PBEsol predicts that an individual W adatom at the Rh(111) B-step with triangular microfacets (remark: the adatom is metastable, as it's lower once it enters or rearranges the surface) has an adsorption energy difference between the foot of the step and the terrace (step minus terrace, negative if the step is favored) of -1.137 eV.
PBEsol predicts that an individual Ag adatom at the Cu(111) B-step with triangular microfacets has an adsorption energy difference between the foot of the step and the terrace (step minus terrace, negative if the step is favored) of -0.569 eV.
PBEsol predicts that a single Ru adatom at an A step (with a square microfacet), with Zn in every third site of its edge, of Ru(0001) (remark: the adatom is metastable, as it's lower once it enters or rearranges the surface; the added element's arrangement is assumed) has an adsorption energy difference between the foot of the step and the terrace (step minus terrace, negative if the step is favored) of -1.185 eV.
PBEsol gives a single Mo adatom at an Ni-substituted close-packed step of Mo(110), with every second edge atom replaced by Ni (remark: the adatom is metastable, as it's lower once it enters or rearranges the surface; the added element's arrangement is assumed) an adsorption energy difference between the foot of the step and the terrace (step minus terrace, negative if the step is favored) of -0.652 eV.
r2SCAN+rVV10 gives a single Ir adatom at a B step (with a triangular microfacet), with Zn in every second site of its edge, of Ir(111) (remark: the adatom is metastable, as it's lower once it enters or rearranges the surface; the added element's arrangement is assumed) an adsorption energy difference between the foot of the step and the terrace (step minus terrace, negative if the step is favored) of -0.957 eV.